At the r2SCAN+D3(BJ) level, rhombohedral Cd1 F6 Pb1 (R$\bar{3}$) shows a volume of 11.9 Å³/atom. According to hybrid DFT (HSE06), tetragonal Au3 Ga4 Sr2 Zn1 (P$\bar{4}$m2) has a density of states within about 0.2 eV of the Fermi level of 0.376 states/eV per atom. At the DFT (PBEsol) level, trigonal Ca1 O6 Sn1 Te1 (P312) (+3% [1$\bar{1}$00] uniaxial strain) shows a hole mass (harmonic mean over directions) of 3.375 m_e, an energy relative to the unstrained cell of 6.123 meV/atom and a uniaxial stress, positive in tension of 5.019 GPa. At the AK13 level, triclinic O11 Sb4 Ta2 (P$\bar{1}$) ((001)-plane biaxial strain: +1.5%) (remark: doubtful) shows an electron effective mass of 1.41 m_e. At the DFT (r2SCAN) level, orthorhombic Ca2 Fe1 P2 Ru3 Si2 (Ima2) shows a volume of 15.9 Å³/atom. According to hybrid DFT (HSE06), tetragonal Fe1 Ge2 Mn1 Y1 (I$\bar{4}$m2) has a magnetic moment of 1.18 μB/atom. According to PBEsol+SOC, MoPO4 (Cmcm) (at 15 GPa) (remark: not the ground state) has a magnetic moment of 0.50 μB/atom. At the DFT (PBEsol) level, monoclinic Cd3 Te7 Zn4 (Cm) shows a lowest optical phonon at the zone centre (negative if imaginary) of 32.65 cm⁻¹.